Computed values

optB88-vdW//rev-vdW-DF2 run on dissociation of CH3O* into HCHO* and H* on Si-terminated hexagonal MoSi2(10-11) (remark: not checked against measurements) finished: reaction energy E_rxn, non-interacting separate adsorbates = 0.23 eV